Computed values

| Compound | Symmetry | Theory | Result |
|---|---|---|---|
| RbRu2(P2O7)2 | P-1 | r2SCAN | 4p-projected electron count per Rb site in the occupied bands 6.0; VBM-referenced center of mass of the occupied Rb 4p partial DOS -9.87 eV; 4d-projected electron count per Ru site in the occupied bands 6.0; VBM-referenced center of mass of the occupied Ru 4d partial DOS -3.15 eV; 3p-projected electron count per P site in the occupied bands 1.0; VBM-referenced center of mass of the occupied P 3p partial DOS -7.23 eV |
| orthorhombic YRuB4 | Pbam | r2SCAN | 4d-projected electron count per Y site in the occupied bands 2.0; occupied Y 4d band centre relative to E_F -4.24 eV; 4d-projected electron count per Ru site in the occupied bands 7.0; occupied Ru 4d band centre relative to E_F -3.33 eV; 2p-projected electron count per B site in the occupied bands 2.5; occupied B 2p band centre relative to E_F -4.75 eV |